First-principles data

When Zn on the Al site adjacent to Zn on the Al site in w-AlN (charge 0, spin 1, about Cs symmetry, nucleus: N with 3 Al at 1.90 Å and 1 Zn at 2.30 Å, 3.16 Å from the atom with the most spin) is calculated with DFT-HSE06 (remark: sensitive to the k-mesh), the principal ¹⁴N hyperfine value (smallest in size) is -5.39 MHz, the principal ¹⁴N hyperfine value (middle in size) is -5.73 MHz, the principal ¹⁴N hyperfine value (largest in size) is 41.0 MHz and the core-polarization part of the isotropic ¹⁴N hyperfine coupling is -15.6 MHz.

When an O atom (bonded to 2 Ga and 1 Zn; 3.91 Å from the defect) at interstitial H (charge -1; as H on metal; nearest metals Ga at 1.6 Å, Zn at 1.8 Å, Ga at 2.8 Å, Ga at 2.9 Å and Ga at 3.0 Å) in amorphous indium gallium zinc oxide with an atomic ratio of In:Ga:Zn = 1:4:1 is calculated with DFT-r2SCAN (remark: such values missed their lab check; a learned potential made the glass; usually not the lowest form at this charge), the quadrupole coupling C_Q of ¹⁷O is 5.92 MHz and the field-gradient asymmetry η is 0.21.

When substitutional Au adjacent to substitutional S in Si-I (charge 0, spin 1/2, about Cs symmetry, nucleus: Si with 3 Si at 2.32 to 2.34 Å and 1 Au at 2.35 Å, 2.35 Å from the atom with the most spin) is calculated with DD-PBE0 on HSE06 geometries, the net spin on the atom (in its Voronoi cell) is 0.014 electrons.

We ran all-electron r2SCAN ΔSCF on r2SCAN+rVV10 geometries on an O atom (bonded to C) of gaseous formic acid (HCOOH) (free molecule) and found that its core-level O 1s binding-energy shift (relative to O bonded to 2 H in gaseous H2O) is -1.05 eV.

We ran r2SCAN+rVV10 on a surface Hf atom (bonded to 4 O, and to 5 C of the adsorbate; 0.7 Å below the adsorbate-free surface's top heavy atom) beside intact adsorbed Ru(EtCp)2 on clean m-HfO2(001) (surface coverage 0.95 nm⁻²) (remark: the surface is metastable, as it has a lower form; partly dissociated, with a bond stretched by over 18%; a bond of the surface opens) and found that its shortest bond length Hf-O is 1.93 Å, its longest bond length Hf-O is 2.23 Å, its shortest bond length Hf-C (to the adsorbate) is 2.47 Å and its longest bond length Hf-C (to the adsorbate) is 2.78 Å.

We ran DFT-HSE06 on an O vacancy with added F near the interface of SiO2 on relaxed Si0.5Ge0.5(001) (0.0 Å into the amorphous SiO2 from interface 1) (remark: one site in one model; not checked against measurements) and found that its binding energy (positive if bound) relative to a free F atom (Fermi level at the VBM of Si0.5Ge0.5) is 4.17 eV and its binding energy (positive if bound) relative to a free F atom (Fermi level at mid-gap of Si0.5Ge0.5) is 3.71 eV.

We ran r2SCAN on HSE06 geometries on C on the Al site adjacent to Zn on the Al site in alpha-Al2O3 (R-3c) (charge +1, spin 1/2, about C1 symmetry, nucleus: O with 3 Al at 1.77 to 1.87 Å, 2.58 Å from the atom with the most spin) and found that its quadrupole coupling eQVzz/h of ¹⁷O is 3.82 MHz and its net spin on the atom (in its Voronoi cell) is 0.054 electrons.

When an In atom (bonded to 6 O; 2.84 Å from the defect) at interstitial H (charge +1; as a hydroxyl; nearest metals In at 2.4 Å, In at 2.6 Å, In at 2.7 Å, In at 2.8 Å and In at 3.1 Å) in amorphous indium gallium zinc oxide with an atomic ratio of In:Ga:Zn = 10:1:1 is calculated with DFT-r2SCAN (remark: not checked against measurements; a learned potential made the glass; without the cell's charged background, about 0.2 eV higher per unit of positive charge; with the core hole its sign may differ), the initial-state In 1s binding-energy shift (relative to its element's mean in the defect-free film) is -0.23 eV and the initial-state In 1s binding-energy shift (relative to the same atom without the defect) is 0.01 eV.

When the etch step *Co + *F → CoF(g) (the Co is an adatom, and takes F from the terrace) on Co(0001) with its terrace covered by 1.2 F per nm² (0.84 nm² surface cell) is calculated with rev-vdW-DF2//r2SCAN+rVV10 (remark: not checked against measurements), the activation barrier is 0.34 eV and the reverse barrier (from the adsorbed products) is 0.33 eV.

We ran DFT (LDA) on polar o-Hf0.25Zr0.75O2 with 6.25% of the cations replaced by Y and 1.56% of the O sites left vacant as compensation (zero pressure, single Zr23Hf7Y2O63 SQS realization, uniform (no nucleation or domain walls) switching via Pbcm with through-plane O displacement past the cations) (remark: not checked against measurements) and found that its switching barrier is 139.5 meV per formula unit, its energy of the reversed state relative to the start, with the dopants left in place is 2.6 meV per formula unit and its spontaneous polarization (half the charge switched along c) is 66.3 μC/cm².

We ran DFT-HSE06 on N on O's site next to Ti on Zr's site in monoclinic ZrO2 (P21/c) (charge 0, spin 1/2, on the O site with 3 Zr at a mean 2.09 Å, about C1 symmetry, nucleus: Zr with 6 O at 2.03 to 2.28 Å and 1 N at 2.24 Å, 2.24 Å from the atom with the most spin) (remark: this charge is never the stable one) and found that its net spin on the atom (in its Voronoi cell) is -0.007 electrons, its net s spin on the atom (in its PAW sphere) is -0.002 electrons and its net d spin on the atom (in its PAW sphere) is -0.008 electrons.

When an Au interstitial defect in GeAsSe (Pnna) is calculated with DFT-HSE06 (remark: a lower state may be missing; a charge may not be stable; a further charge may be stable; this method missed its lab check), the lowest stable charge is -1 e.

We ran LAK on r2SCAN geometries on an O atom (bonded to 1 In and 3 Zn; 3.65 Å from the defect) at an O vacancy (charge +2; the missing O was bonded to 2 In and 2 Zn; nearest metals Zn at 2.3 Å, Zn at 2.3 Å, In at 2.7 Å, In at 3.0 Å and Zn at 3.0 Å) in a-In-Zn-O (cation ratio In:Zn = 1:2) (remark: such values missed their lab check; a learned potential made the glass) and found that its quadrupole coupling C_Q of ¹⁷O is -2.50 MHz.

When hexagonal wurtzite AlN with 2.08% anion-site As doping (no external stress, supercell composition Al48N47As, one polar domain) is calculated with DFT (LDA) (remark: not checked against measurements), the piezoelectric constant e33 is 1.66 C/m², the piezoelectric constant e31 is -0.65 C/m², the piezoelectric constant e15 is -0.36 C/m² and the piezoelectric constant e31,f of a clamped film is -1.15 C/m².

When O3* → O2* + O* on Ru(10-15) with 2.4 nm⁻² of preadsorbed N,N'-dimethylacetamidinate (1.69 nm² cell, Me-amd: N,N'-dimethylacetamidinate) is calculated with optB88-vdW//rev-vdW-DF2 (remark: the same calculation in rev-vdW-DF2 missed its lab check on clean surfaces' barriers; no saddle, as the path falls straight to the products; a reactant or product has no intact minimum), the energy of the proposed path's top relative to the gas-phase reactant is -3.81 eV.

We ran ωB97M-V/C-PCM//B3LYP-D4 on the breaking of the Si-C bond by H2O attack on SiF3-CH3 (a molecular model of low-k organosilicate) in aqueous media (1 further explicit water, in pure water, an alternative to the lowest path found, associative path) (remark: this method missed its lab check; a structure keeps a stray imaginary mode) and found that its Gibbs energy barrier at 25 °C (largest rise from the reactants or any minimum reached first) is 174.5 kJ/mol.

We ran harmonic transition-state theory on r2SCAN+rVV10//rev-vdW-DF2 on SiClN(CH3)2* → N(CH3)2* + SiCl* on the Sc/Si-terminated ScSi(010) surface (lattice parameters c < a < b) (remark: the same calculation in rev-vdW-DF2 missed its lab check on barriers; further bonds break past the saddle) and found that its log10 of the forward rate constant in s⁻¹ (200 °C) is 5.8, its log10 of the forward rate constant in s⁻¹ (300 °C) is 7.1 and its log10 of the forward rate constant in s⁻¹ (400 °C) is 8.0.

When Zr migration by the vacancy mechanism in OsAl (Pm-3m) (starting from Zr on Os's site and a vacancy of Os, whose lowest pair has Zr moved to Al's site) is calculated with PBEsol on r2SCAN geometries (remark: not checked against measurements; an upper bound; activation energies built on it missed their lab check), the migration barrier (in all three dimensions) is 3.41 eV and the top of the highest hop in which the guest moves (above the lowest guest-vacancy pair) is 1.67 eV.

We ran r2SCAN with a full core hole on an O atom (neighbours In at 2.14 Å (which has 5 O), In at 2.24 Å (6 O), In at 2.26 Å (5 O), In at 2.30 Å (6 O)) in amorphous In-Ga-Zn oxide (In:Ga:Zn = 2:1:3) (defect-free, quenched sample 4, 1 eV broadening, energy scale calibrated to ZnO's measured peak) (remark: not checked against measurements; a learned potential made the glass) and found that its peak cross-section of the O K-edge absorption (1st of 3 peaks) is 1.36 Mb, its peak cross-section of the O K-edge absorption (2nd of 3 peaks) is 0.73 Mb and its peak cross-section of the O K-edge absorption (3rd of 3 peaks) is 0.43 Mb.

When Zn migration by the interstitial mechanism in HfB2 (P6/mmm) is calculated with optB86b-vdW on r2SCAN geometries (remark: not checked against measurements; may not be converged with the cell's size; a lower path may be missing), the solution energy at the highest saddle (against bulk Zn) is 11.73 eV.

We ran DFT-r2SCAN on an O atom (bonded to 1 Ga and 2 Zn; 2.92 Å from the defect) at interstitial H (charge +1; as a hydroxyl; nearest metals Zn at 2.4 Å, Ga at 2.5 Å, Zn at 2.6 Å, Ga at 2.6 Å and Zn at 2.8 Å) in amorphous Ga-Zn oxide (Ga:Zn = 1:5) (remark: such values missed their lab check; a learned potential made the glass) and found that its quadrupole coupling C_Q of ¹⁷O is -3.63 MHz and its field-gradient asymmetry η is 0.81.

We ran HSE06 ΔSCF on r2SCAN+rVV10 geometries on a surface O atom (bonded to 3 La, and to Al of the adsorbate; 0.3 Å below the adsorbate-free surface's top heavy atom) beside the adsorbed product of the step O-AlMeCl* + H2O → O-AlCl(OH)* + CH4 (earlier: AlMe2Cl monomer binds at O-H and loses Me as CH4) on hydroxyl-covered hexagonal La2O3(0001) bearing 10.0 OH groups per square nanometer (surface coverage 0.83 nm⁻²) (remark: its lab check passed, but had no case like this; one of several forms of this termination; the surface is metastable, as it has a lower form; the substrate's O line converged slowly; the product may have lower forms; a little less sure, as it converged slowly) and found that its core-level O 1s binding-energy shift (relative to the substrate's own line) is 0.76 eV.

When a suspended 0.77 nm diameter [010]-oriented nanowire of Cu3Al (Pmmn) (a shorter than b, 20 atoms per repeat, as Al5Cu15) is calculated with RPBE on rescaled r2SCAN geometries (remark: not checked against measurements), the excess energy over the bulk crystal (0 K) is 0.550 eV/atom and the excess energy per nominal surface area (0 K) is 1.35 J/m².

When a C atom (in C6O5W; bonded to O and W; one of 4 alike) of reacted W(CO)6 (split into C6O5W (on Ga and N) and O (on Ga)) on bare GaN (10-10) substrate (surface coverage 1.01 nm⁻²) is calculated with HSE06 ΔSCF on r2SCAN+rVV10 geometries (remark: its lab check passed, but had no case like this; other products may be lower; less sure, as electrons probably drifted into a level that the hole pulls down), the core-level C 1s binding energy (from the vacuum level of the adsorbate-free surface, calibrated to one measured line) is 292.21 eV.